{"compound": "B33 AlZr", "method": "r2SCAN+SOC", "remark": "not checked against measurements", "squared Drude plasma frequency (ħω_p)² along a [eV²]": 36.6, "(ħω_p,b)² [eV²]": 11.0, "squared Drude plasma frequency (ħω_p)² along c [eV²]": 12.4}
{"compound": "reaction Mo(CH2CHCH2)Cp(CO)* → Mo(CH2CHCH2)(Cp)* + CO* on Mo(321)", "method": "harmonic transition-state theory on r2SCAN+rVV10//rev-vdW-DF2", "remark": "the same calculation in rev-vdW-DF2 missed its lab check on barriers; the barrier may be too low, as DFT didn't follow the whole path", "log₁₀ of the forward rate constant k_f (s⁻¹) at 200 °C": 4.2, "log₁₀ of the forward rate constant k_f (s⁻¹) at 300 °C": 5.8, "log₁₀ of the forward rate constant k_f (s⁻¹) at 400 °C": 6.9, "log10 of the reverse reaction rate per site in s⁻¹ at unit coverages and 300 °C": 5.5}
{"compound": "Sc substituting for Hf at the 180° domain wall on (010) in ferroelectric orthorhombic (Pca2_1) Hf₀.₅Zr₀.₅O₂", "system": "Pbca-like wall with tetragonal mode reversed and polar layers in registry, layered cation order along c, q = -1, defect at (0, 0, 0) in the nonpolar parent cell, one defect per 53 Å² of wall, wall motion with O passing through the cation plane", "method": "PBEsol on r2SCAN+rVV10 geometries", "remark": "not checked against measurements", "DW migration barrier, defect-free, same wall area [eV]": 0.729}
{"compound": "TiN(100) (clean surface)", "system": "reaction [C5H7O2]* + Ru(C6H6)(chd) → [C5H7O2]Ru(C6H6)* + chd (Ru(C6H6)(chd) = (benzene)(1,3-cyclohexadiene)ruthenium) at a full inhibitor layer of acetylacetone (enol) (bound by Hacac → C5H7O2* + ½ H2; 3.4 per nm²), 1.78 nm² slab cell, gas phase at 10 Pa", "method": "transition-state theory on rev-vdW-DF2//r2SCAN+rVV10", "remark": "not checked against measurements; from a constrained structure, not a true saddle; its electronic state is in doubt; the final products' energy is unknown; with estimated vibrations", "log10 of the net rate per site in s⁻¹ at 150 °C, ignoring competing reactions": -60.9, "log10 of the net rate per site in s⁻¹ at 250 °C, ignoring competing reactions": -49.5, "log10 of the net rate per site in s⁻¹ at 350 °C, ignoring competing reactions": -41.7}
{"compound": "aqueous-phase rupture of the Si–O linkage by H2O, facilitated by H₃PO₄, in titanium silicate modeled as the cluster Si(OH)₃-OTi(OH)₃", "system": "3 additional explicit H₂O, etchant at 1 mol L⁻¹, associative reaction path", "method": "r2SCAN-D4/SMD//B3LYP-D4", "remark": "this method missed its lab check; the change with temperature is unreliable; the metal has fewer neighbors than in many solids, so may react far more easily than its film; the metal may hold too few waters; forms with a further bridge, which can be much lower, were left out", "decadic logarithm of the Eyring–Polanyi rate per bond in s⁻¹ at 80 °C with etchant at 1 mol dm⁻³": 0.6, "decadic logarithm of the Eyring–Polanyi rate per bond in s⁻¹ at 160 °C with etchant at 1 mol dm⁻³": 0.5}
{"compound": "aqueous NO₃⁻ ion", "system": "singlet; ligand, in any protonation state: nitrate", "method": "B3LYP-D4/C-PCM with no outer waters", "max. harmonic vib. freq. [1/cm]": 1366}
{"compound": "amorphous In-Ga-Zn oxide (In:Ga:Zn = 2:1:2)", "system": "Zn atom (bonded to 4 O at 1.91 to 2.07 Å), defect-free, quenched sample 2", "method": "HSE06 on r2SCAN geometries", "remark": "such values missed their lab check; a learned potential made the glass; the sign means little, as η is near 1", "C_Q (e²qQ/h) of ⁶⁷Zn [MHz]": 18.9}
{"compound": "gaseous RuMeF3", "system": "name: trifluoro(methyl)ruthenium", "method": "r2SCAN-D4//ωB97X-D3(BJ)", "remark": "a ground state's spin is unsure", "electronic energy of the singlet state with respect to the triplet state [eV]": 0.28}
{"compound": "Al(N(CH₃)₂)(Me-amd)* → Al(Me-amd)* + N(CH₃)₂* on the Al/Ni-terminated NiAl(110) surface", "system": "Me-amd: N,N'-dimethylacetamidinate", "method": "RPBE//rev-vdW-DF2", "activation energy (E_a) relative to the adsorbed reactant state [eV]": 0.87}
{"compound": "a-Si₃N₄ with 4.3 NH₂/nm² and 4.3 NH/nm²", "system": "reaction [CH3O3S]* + Ru(tmm)(CO)3 → [CH3O3S]Ru(tmm)(CO)2* + CO (Ru(tmm)(CO)3 = tricarbonyl(trimethylenemethane)ruthenium) at a full inhibitor layer of methanesulfonic acid (bound by MeSO3H + NH2* → CH3SO3* + NH3; 3.4 per nm²), less one molecule per cell,, cell footprint 1.16 nm²", "method": "ωB97M-V//r2SCAN+rVV10", "remark": "not checked against measurements; its edge-sharing tetrahedra may be unusually reactive; one patch of a glass that a learned potential made; the slab has a lower form", "reaction energy with the products still adsorbed, referenced to the separated reactants [eV]": 0.48, "overall reaction energy, separated reactants to separated products [eV]": 0.67}
{"compound": "amorphous ternary oxide containing indium and zinc in a mole ratio of 1 to 1", "system": "O atom (bonded to 3 In and 1 Zn; 2.94 Å from the defect) at an O vacancy (charge 0; the missing O was bonded to 3 In and 1 Zn; nearest metals Zn at 1.9 Å, In at 2.1 Å, In at 2.2 Å, In at 2.7 Å and Zn at 3.3 Å)", "method": "r2SCAN", "remark": "not checked against measurements; a learned potential made the glass; the structure isn't a minimum in HSE06; it may ionize in a larger cell; with the core hole its sign may differ", "O 1s BE shift (initial state only) vs. mean O BE of the defect-free film [eV]": 0.27, "O 1s BE shift (initial state only, same atom, defective minus pristine) [eV]": 0.28}
{"compound": "hydrogen-terminated Si(001)-2×1 surface", "system": "reaction GaCl3(g) + H* → GaCl2* + HCl(g) (exchange with a surface group; the two bonds swap partners) at a surface Ge atom next to Ge, cell cross-section 2.36 nm² parallel to the surface", "method": "HSE06-D3(BJ)//r2SCAN+rVV10", "remark": "not checked against measurements", "adsorption energy before reaction (negative if bound) [eV]": -0.84, "reaction energy ΔE, separated reactants → separated products [eV]": -0.17, "reaction energy excluding product desorption (separated reactants to adsorbed products) [eV]": -0.56, "product desorption energy [eV]": 0.39}
{"compound": "the gas-phase reaction SeHBr → Se + HBr", "method": "transition-state theory on r2SCAN-D4//PBE0-D3(BJ)", "remark": "not checked against measurements; the products need a change of spin", "base-10 logarithm of the high-pressure limiting rate constant (in s⁻¹) at 200 °C": -7.9, "base-10 logarithm of the high-pressure limiting rate constant (in s⁻¹) at 300 °C": -4.2, "base-10 logarithm of the high-pressure limiting rate constant (in s⁻¹) at 400 °C": -1.5}
{"compound": "free-standing (101) slab of polar orthorhombic (Pca21) HfO₂ with 8 cation layers", "system": "polar c axis, coverage of 5 H₂O per 36 Å² on each face", "method": "PBEsol on r2SCAN+rVV10 geometries", "remark": "not checked against measurements; includes the effect of the field from its faces' net charge; it may have no barrier to the lower form; only metastable", "surface excess energy per unit area relative to the parent crystal and gaseous H₂O at 0 K, averaged over both sides [J m⁻²]": -0.670, "energy with respect to the bulk monoclinic (P21/c) phase and isolated H₂O at 0 K [meV per cation]": -130.4}
{"compound": "the gas-phase dissociation SiBr2I → SiBr2 + I", "method": "CCSD(T)//ωB97X-D3(BJ)", "remark": "not checked against measurements", "bond cleavage energy at 0 K [eV]": 1.35}
{"compound": "equilibrium in water between reactants [Sb(OH)₄]⁻ + C₂H₅NO₂ and products [Sb(C₂H₄NO₂)(OH)₃]⁻ + H₂O", "system": "ligand, in any protonation state: glycinate", "method": "ωB97M-V/SMD//B3LYP-D4 with no outer waters", "remark": "not checked against measurements, and ωB97M-V/SMD's mean absolute error on binding constants is 8.1 log units", "base-10 logarithm of the equilibrium constant at 25 °C": 4.1, "standard molar Gibbs energy of reaction at 25 °C [kJ/mol]": -23.2}
{"compound": "diamond(100)-(2×1), with one H on each dimer atom", "method": "r2SCAN+rVV10", "remark": "a thin slab's edges, which may be those of its other face", "valence band edge position vs. vacuum [eV]": -4.39}
{"compound": "reaction RuBr(CO)₂(g) → Ru(CO)₂(g) + Br(g)", "method": "CCSD(T)//ωB97X-D3(BJ)", "remark": "not checked against measurements", "bond cleavage energy at 0 K [eV]": 3.30}
{"compound": "gas-phase ion-pair formation e⁻ + Y(OMe)2 → Y(OMe)⁺ + OCH3⁻ + e⁻", "method": "ωB97M-V//ωB97X-D3(BJ)", "remark": "not checked against measurements", "reaction threshold energy from thermochemistry at 0 K [eV]": 8.85}
{"compound": "magnesium oxide (MgO)", "system": "Hf replacing Mg, [defect] = 1×10²⁰ cm⁻³, q = +2, ignoring scattering from mobile carriers", "method": "HSE06 (partly with r2SCAN force constants) + T-matrix and Boltzmann transport", "remark": "the same calculation in r2SCAN missed its lab check on dopants that give free carriers; the defect's scattering is probably a little low", "relative reduction in κ_ph (300 K) [%]": 35, "excess thermal resistivity at 300 K [m K/kW]": 9.6}
{"compound": "polar orthorhombic (Pca21) Hf0.5Zr0.5O2 with N on 6.25% of the anion sites and compensating vacancies on 3.12% of the O sites", "system": "stress-free, one quasi-random Hf16Zr16O58N4 cell, lowest unconstrained path found for polarization reversal in 32 formula units", "method": "HSE06 on r2SCAN+rVV10 geometries", "theoretical bandgap (at the transition state) [eV]": 4.17}
{"compound": "gaseous B(CO)", "system": "name: carbonylboron", "method": "r2SCAN-D4//ωB97X-D3(BJ)", "E_el(doublet) − E_el(quartet) [eV]": 0.62}
{"compound": "hydroxyl-terminated α-Al₂O₃(0001) (15.3 μ-OH/nm²)", "system": "band of the Mo-O stretch of O bonded to Al and Mo (mixed with the bend of OH bonded to two Al; one mode per cell) at the reacting site after the step O-H* + MoCl5 → O-MoCl4* + HCl, cell covering 1.4 square nanometres", "method": "rev-vdW-DF2", "remark": "such values missed their lab check in r2SCAN+rVV10; the product may have lower forms", "harm. freq. [1/cm]": 897}
{"compound": "reaction 29/4 NiSi2(s) + NiCp(NO)(g) → 1/4 Si3N4(s) + 33/4 NiSi(s) + 1/2 SiO2(s) + 5 SiC(s) + 5/2 H2(g)", "method": "rev-vdW-DF2", "remark": "this method missed its lab check, putting depositions too far uphill", "ΔE_el for the reaction [eV]": -11.01, "reaction Gibbs energy at 200 °C with all gaseous species at partial pressures of 1 bar [eV]": -11.57, "reaction Gibbs energy at 300 °C with all gaseous species at partial pressures of 1 bar [eV]": -11.58, "reaction Gibbs energy at 400 °C with all gaseous species at partial pressures of 1 bar [eV]": -11.60}
{"compound": "indium arsenide (InAs)", "system": "Er replacing In, charge state q = 0", "method": "PBEsol", "remark": "the host's gap nearly or wholly closes in this functional", "Er self-force constant (same in all directions) [eV/Å²]": 9.1}
{"compound": "amorphous In-Ga-Zn oxide (In:Ga:Zn = 3:1:2)", "system": "O atom (bonded to 2 In and 2 Zn; 2.75 Å from the defect) at an O vacancy holding two H (charge +2; as one H on metal and a hydroxyl; the missing O was bonded to 4 In; nearest metals In at 2.0 Å, In at 2.2 Å, In at 2.3 Å, In at 2.5 Å and Ga at 3.5 Å)", "method": "LAK on r2SCAN geometries", "remark": "such values missed their lab check; a learned potential made the glass; includes a lasting rearrangement of the glass", "oxygen-17 quadrupolar coupling C_Q [MHz]": -1.76}
{"compound": "the gas-phase dissociation PHMe → PMe + H", "method": "B2GP-PLYP-D3(BJ)//ωB97X-D3(BJ)", "remark": "not checked against measurements", "bond cleavage energy at 0 K [eV]": 3.11}
{"compound": "formation of MoOCl* and NH₂* from MoO(NH₂)Cl* on the Mo/N-terminated (001) facet of β-phase Mo₂N", "method": "harmonic transition-state theory on optB88-vdW//rev-vdW-DF2", "remark": "the same calculation in rev-vdW-DF2 missed its lab check on barriers", "log₁₀ of the forward rate constant k_f (s⁻¹) at 200 °C": 6.7, "log₁₀ of the forward rate constant k_f (s⁻¹) at 300 °C": 7.8, "log₁₀ of the forward rate constant k_f (s⁻¹) at 400 °C": 8.6, "log10 of the reverse reaction rate per site in s⁻¹ at unit coverages and 300 °C": 8.0}
{"compound": "Ge-O bond cleavage in GeH₃-OH by HF₂⁻ in aqueous solution", "system": "3 additional explicit H₂O, etchant at 1 mol L⁻¹, associative reaction path", "method": "DLPNO-CCSD(T)/CBS//B3LYP-D4 plus ωB97M-V/SMD solvation", "remark": "this method missed its lab check; the change with temperature is unreliable; rough, as its top isn't a saddle", "decadic logarithm of the Eyring–Polanyi rate per bond in s⁻¹ at 80 °C with etchant at 1 mol dm⁻³": 3.2}
{"compound": "HCl on OH-terminated hexagonal La₂O₃(0001) with 10.0 OH per square nanometre", "system": "coverage 0.83 per nm², reacted: split into Cl (on La) and H (on O), 1 Cl-H bond opened", "method": "HSE06-D3//r2SCAN+rVV10", "remark": "not checked against measurements; one of several forms of this termination; the surface is metastable, as it has a lower form; other products may be lower", "E_ads for reactive adsorption from the gas phase (negative if exothermic) [eV]": -2.27}
{"compound": "amorphous In-Ga-Zn oxide (In:Ga:Zn = 1:1:4)", "system": "O atom (bonded to 4 Zn; 3.21 Å from the defect) at an O vacancy holding two H (charge 0; as two H on metals; the missing O was bonded to 1 Ga and 2 Zn; nearest metals Zn at 1.8 Å, Zn at 1.9 Å, Ga at 2.4 Å, Zn at 3.3 Å and Ga at 3.3 Å)", "method": "r2SCAN", "remark": "not checked against measurements; a learned potential made the glass; with the core hole its sign may differ", "O 1s BE shift (initial state only) vs. mean O BE of the defect-free film [eV]": 0.43, "O 1s BE shift (initial state only, same atom, defective minus pristine) [eV]": 0.02}
{"compound": "reaction SnCl₃Br(g) → SnCl₂Br(g) + Cl(g)", "method": "ωB97M-V//ωB97X-D3(BJ)", "remark": "not checked against measurements", "bond cleavage energy at 0 K [eV]": 3.53}